First-principles data

monoclinic C₃H₃BrN₂S₃ (No. 11) / r2SCAN+D3(BJ) / hole mass (harmonic mean over directions): 2.567 m_e
trigonal SnTaHfSe₆ (No. 156) / r2SCAN+D3(BJ) / density of states within about 0.2 eV of the Fermi level: 0.272 states/eV per atom
delafossite AgInO₂, [11̄00], [112̄0] shear strain component = +3.38% / r2SCAN / energy relative to the unstrained cell: 2.895 meV/atom / shear stress: 1.790 GPa
trigonal ordered Si₀.₅Ge₀.₅O₂ (No. 164) / rVV10 / shear modulus (Hill average): 45.68 GPa / Young's modulus (Hill average): 115.5 GPa / elastic constant C11: 390.1 GPa / elastic constant C12: 117.5 GPa / elastic constant C13: 11.31 GPa
CoRh3Sb4S4 (R3) / r2SCAN / theoretical smallest direct gap: 1.283 eV
tetragonal AlCd₃Pt₄ (No. 139) / SevenNet-0 (machine-learned potential) / volume: 16.9 Å³ per atom
Cu2MnHfS4 (I-42m), -1% biaxial strain in the (010) plane / r2SCAN / net magnetic moment: 0.00 μB per atom
monoclinic Rh₂CrTe₄ (No. 12), -1% biaxial strain parallel to (100) / PBEsol+DMFT / largest lasting moment of a d shell in the paramagnet: 3.411 μB / largest instantaneous moment of a d shell: 3.641 μB
tetragonal Bi₂NiSc (No. 129), at 2 GPa / mBEEF / theoretical band gap: 0.00 eV
tetragonal ZnNi₃Y₂Ge₄ (No. 115), at 16 GPa / r2SCAN+rVV10 / theoretical band gap: 0.00 eV
Sc4SbTe3 (Pmm2) / MACE-MPA-0 (machine-learned potential) / volume: 25.7 Å³ per atom
tetragonal Nb₁₂TiTa₂ (No. 87), -0.75% [001] uniaxial strain / HSEsol / theoretical band gap: 0.00 eV
ZrTa4Mo (Amm2), -1.5% biaxial strain in the (010) plane / r2SCAN / volume: 18.1 Å³ per atom
trigonal Nb₂CrCN₂ (No. 164) / MACE-MPA-0 (machine-learned potential) / shear modulus (Hill average): 115.8 GPa / Young's modulus (Hill average): 300.1 GPa / elastic constant C11: 419.0 GPa / elastic constant C12: 190.2 GPa / elastic constant C13: 167.5 GPa / elastic constant C33: 338.0 GPa
rhombohedral BiZn₂SbO₆ (No. 148) / PET-OMat-S (machine-learned potential) / volume: 13.6 Å³ per atom
Cs2NaScCl6 (P4/mmm), P4/mmm order with 33% unlike pairs / MACE-MPA-0 (machine-learned potential) / volume: 32.6 Å³ per atom
cubic uranium trisilicide (USi₃) (No. 221), +1.5% biaxial strain parallel to (001) / HSE06 (remark: doubtful: the cells may be in different spin or electronic states, so their differences needn't come from the stated change) / density of states within about 0.2 eV of the Fermi level: 0.461 states/eV per atom / mean Fermi velocity: 5.394 10⁵ m/s / energy relative to the unstrained cell: 3.100 meV/atom / mean in-plane stress, positive in tension: 1.193 GPa
rhombohedral NiCoFe₅ (No. 160), +1.5% biaxial strain parallel to (101̄0) / r2SCAN / net magnetic moment: 2.23 μB per atom
As2Sb2Se3Te3 (Pm) / PBEsol / density of states within about 0.2 eV of the Fermi level: 0.151 states/eV per atom
monoclinic ordered Cs₀.₅Rb₀.₅Ag₃Te₂ (No. 12), -0.8% [001] uniaxial strain / r2SCAN / energy relative to the unstrained cell: 0.104 meV/atom / uniaxial stress, positive in tension: -0.106 GPa
TiCl3, sheet, +2% uniaxial strain along a shortest lattice vector / PBEsol (remark: doubtful) / energy relative to the unstrained cell: 4.600 meV/atom / uniaxial stress, positive in tension: 0.227 N/m
Zn4ScGaO7 (P63/mmc) / MACE-MPA-0+D3(BJ) (machine-learned potential) (remark: without LO-TO splitting) / highest zone-center phonon frequency: 610 cm⁻¹
orthorhombic IrUGe₂ (No. 71) / LDA (VWN) / density of states within about 0.4 eV of the Fermi level: 1.745 states/eV per atom / spin polarisation near the Fermi level: 68.81 % / largest spin moment on one atom: 1.810 μB
Ba2Pd4As3Sb (P-4m2) / HSE06 (remark: doubtful: it includes the strain energy of another functional's geometry) / formation energy: -0.89 eV per atom